DFT results

(211) Y4Ge3 surface [I-43d, #220]
functional: DFT (r2SCAN)
r2SCAN molecular adsorption energy of H2O: -1.17 eV

(20-21) ordered Hf0.25Zr0.75 surface [P6_3/mmc, #194]
functional: DFT (r2SCAN)
r2SCAN molecular adsorption energy of H2O: -0.98 eV

(100) Fe7Ni surface [Im-3m, #229]
functional: DFT (r2SCAN)
r2SCAN molecular adsorption energy of H2O: -0.59 eV

(001) Mn5B3 surface [I4/mcm, #140]
functional: DFT (r2SCAN)
r2SCAN molecular adsorption energy of H2O: -0.71 eV

(210) ZrMnGe surface [Pnma, #62]
functional: DFT (r2SCAN)
r2SCAN molecular adsorption energy of H2O: -1.00 eV

(101) PdZnIn surface [Pnma, #62]
functional: DFT (r2SCAN)
r2SCAN molecular adsorption energy of H2O: -0.45 eV

(121) Co4Pt surface [I4/m, #87]
functional: DFT (r2SCAN)
r2SCAN molecular adsorption energy of H2O: -0.46 eV

Hf3GaC2 [P63/mmc], (0001) surface
functional: DFT (r2SCAN)
r2SCAN molecular adsorption energy of H2O: -0.82 eV